non-crystalline Si₀.₃₉Y₀.₃₆Al₀.₂₅OxNy (N/(N+O) = 0.2) by r²SCAN+rVV10 (remark: a learned potential made the glass) -> ε_∞ 3.35, static dielectric constant 11.4
non-crystalline Ge₁₆S₂₇Se₅₇ by r²SCAN+rVV10 (remark: a learned potential made the glass; this method failed its lab check; its conductivities tend to be low) -> κ_AF at 300 K 0.128 W/m-K, thermal diffusivity D at T = 300 K 0.0999 mm²/s